Computed values

| Crystal | Symmetry | Method | Result |
|---|---|---|---|
| Zn2GaAlTe4 | Ama2 | DFT-HSE06 | theoretical energy gap 2.41 eV |
| Co3Si | Fm-3m | DFT-r2SCAN | ρ_calc 7.99 g/cc; E_coh 4.95 eV atom⁻¹; DOS(EF) 0.703 per eV per atom |
| EuNi4Cu | Cmmm | r2SCAN+U | E(trivalent) − E(divalent) -0.24 eV per ion; relative volume decrease for the 2+ → 3+ valence transition 3.2 % |
| Li5CrS3 | P4/nmm | DFT-r2SCAN | cell volume per atom 15.5 A^3/atom |